First-principles data

Compound & Space group & Functional & CBM effective mass [m₀] \\
\hline
Rb2SrCaBr6 & P21/c & PBE & 0.36 \\